DFT results

According to HSE06, InCdCrF6 [P312] (with the lattice vectors of MoCdInF6) has a largest spin moment on one atom of 2.606 μB.
According to r2SCAN, AlFeLa2O6 [I4/m] (+3% biaxial strain in (001), no Poisson relaxation) (remark: not the ground state; doubtful: two programs disagree under PBEsol) has a largest spin moment on one atom of 4.039 μB and an energy relative to the unstrained cell of 25.02 meV/atom.
According to PBEsol, GaV3O8 [Cm] (-3.6% [010] uniaxial strain, lateral dimensions fixed) has a largest spin moment on one atom of 0.691 μB, an energy relative to the unstrained cell of 16.48 meV/atom and a uniaxial stress, positive in tension of -13.62 GPa.
According to r²SCAN-L, FeAlB2O6 [R-3] (remark: not the ground state) has a largest spin moment on one atom of 4.063 μB.